Computed values

H_i near the Si3N4/GaN interface, both polar faces of GaN, 0.0 Å into the amorphous Si3N4 from interface 2, the N face, (000-1), of GaN against Si3N4, bonded to 1 N at charge +1, bonded to 1 N at charge -1 by HISS (remark: one site in one model; the defect moves or rebonds away from this site; the H stays a proton, with its electrons on the stack's own atoms; the same calculation in HSE06 missed its lab check) -> E(+1/-1) − EV, with EV of GaN 2.35 eV
interstitial H near the interface of pseudomorphic Al0.25Ga0.75N on GaN(0001), 5.3 Å into the GaN from interface 1, the Ga face, (0001), of GaN against Al0.25Ga0.75N, bonded to 1 N at charge +1, bonded to 3 Ga at charge -1 by HISS (remark: one site in one model; one charge is only metastable; the same calculation in HSE06 missed its lab check) -> E(+1/0) − EV, with EV of GaN 4.29 eV
an O vacancy near the interface of Al2O3 on GaN(0001), 4.7 Å into the amorphous Al2O3 from interface 2, the N face, (000-1), of GaN against Al2O3, at a site bonded to 3 Al by HISS (remark: one site in one model; includes a wider rearrangement of the stack; a lower structure may be missing; the same calculation in HSE06 missed its lab check) -> E(+2/+1) − EV, with EV of GaN 3.19 eV
V_N near the SiO2/GaN(1-100) interface, 1.8 Å from interface 2 on the GaN side, site with 4 Ga neighbors by HSE (remark: one site in one model; one charge is only metastable; this method missed its lab check) -> E(-1/-3) − EV, with EV of GaN 4.65 eV, trap depth below the GaN conduction band edge, -1/-3 transition -1.44 eV, (-1/-3) charge transition level above the a-SiO2 VBM 5.92 eV, depth of the (-1/-3) defect level below the conduction band edge of amorphous SiO2 1.55 eV
N dangling bond (backed by three Ga) with O in place of the N near the interface of Al2SiO5 on GaN(0001), interface 2 (Al2SiO5 on N-polar GaN(000-1)), 1.2 Å into the GaN by HSE (remark: one site in one model; this method missed its lab check) -> E(+2/+1) − EV, with EV of GaN 0.26 eV, E(+1/0) − EV, with EV of GaN 0.82 eV
near-interface N dangling bond back-bonded to three Ga atoms in HfO2/GaN(0001), interface 2 (HfO2 on N-polar GaN(000-1)), 1.3 Å into the GaN by TASK (remark: one site in one model; the defect moves or rebonds away from this site; the same calculation in HSE06 failed its lab check on Si and SiC) -> E(+1/-1) − EV, with EV of GaN 0.91 eV
Ga vacancy (V_Ga) near the heterojunction of pseudomorphic Al0.5Ga0.5N with GaN(0001), 6.0 Å deep in Al0.5Ga0.5N, from interface 2 (N-polar (000-1) GaN against Al0.5Ga0.5N), 4-fold N coordinated by TASK (remark: one site in one model; a nearby site is lower; a lower state of another sort isn't counted; the same calculation in HSE06 missed its lab check) -> E(-2/-3) − EV, with EV of GaN 1.42 eV